Calculated properties

LDA predicts that TaNbO2S2 (Cm) (+2.4% biaxial strain in the (100) plane) has a DOS within ~0.2 eV of EF of 0.443 states/eV per atom.
r²SCAN gives LiTlIn2C2 (P-6m2, no. 187) a bulk modulus B0 of 36 GPa.
GGA-PBEsol gives Hf5TiN6 (P4/mmm, no. 123) (+1% uniaxial strain along [100]) a unit-cell edge length c of 13.38 Å, a mass per unit volume of 12.77 g/cm³, a ⟨dNN⟩ of 2.196 Å, a smallest first-neighbour distance of hafnium of 2.137 Å, a maximum distance from Hf to its first-shell neighbors of 2.287 Å and an average lateral strain of -0.285 %.
r2SCAN+rVV10 predicts that HfTa (R-3m) (on the lattice of TiTa) has a DOS within ~0.2 eV of EF of 1.113 states/eV per atom and an average Fermi velocity of 6.030 10⁵ m/s.